Simulation summary

Compound & Space group & Case & Theory & Remark & Result \\
\hline
LiTaSiO5 & P21/c, #14 & - & DFT-r2SCAN & - & r2SCAN-BTE phonon thermal conductivity at 300 K, maximised over all directions 9.58 W/m·K \\
NaZn2Al4 & Cmmm, #65 & (1 1 0) surface & DFT-r2SCAN & - & surface formation energy 0.78 J/m^2 \\
wurtzite magnesium sulfide & P63mc, #186 & - & DFT-r2SCAN & - & magnetic moment per atom 0.00 μB per atom \\
MnCo6Si & Amm2 & (100) surface & DFT-r2SCAN & - & surface formation energy 2.23 J/m^2 \\
BaHfS3 (barium hafnium sulfide) & Pnma, #62 & (1 2 1) surface & r2SCAN+rVV10 & - & surface formation energy 0.84 J/m^2 \\
orthorhombic silicon diarsenide & - & - & r2SCAN, of the electrons alone, at long wavelengths & - & refractive index (RI) 3.202; optical anisotropy Δn 0.458 \\
Sc3GeN2 & P63/mmc, #194 & - & DFT-r2SCAN & without scattering by electrons; metallic, and in good metals electrons carry most of the heat; the lattice part leaves out scattering by electrons, so may be too high & electronic thermal conductivity LσT at 300 K (Wiedemann–Franz) 22.00 W/m·K; a-axis lattice thermal conductivity at 300 K (r2SCAN, phonon BTE) 8.21 W/m·K; lattice thermal cond. κ_latt ∥ b (T = 300 K, r2SCAN, Boltzmann eq.) 8.21 W/m·K; lattice contribution to the c-axis thermal conductivity at 300 K from Boltzmann transport theory at the r2SCAN level 5.76 W/m·K; direction-averaged phonon thermal conductivity of the isotopically pure crystal at 300 K from the Boltzmann transport equation with r2SCAN 7.55 W/m·K; r2SCAN-BTE phonon thermal conductivity at 300 K, maximised over all directions 8.21 W/m·K \\
UNiAs2 & P4/nmm & (001) surface & DFT-r2SCAN & - & work function 4.95 eV \\
Li2Ti6O13 (lithium hexatitanate) & C2/m, #12 & - & r2SCANh & - & ε_s 28.1 \\
LiScTeSe & P3m1, #156 & - & at 0 K, r2SCAN & - & largest clamped electro-optic coefficient 4.71 pm/V; maximum clamped electro-optic figure of merit n³r/ε (ε along the field) 6.27 pm/V; max. n³r^S 87.3 pm/V \\
Mn3Ni5 & Cmmm, #65 & - & DFT-r2SCAN & - & theoretical energy gap 0.00 eV \\
Hf3BN2 & Cmcm, #63 & - & DFT-PBEsol & - & compression modulus 252 GPa \\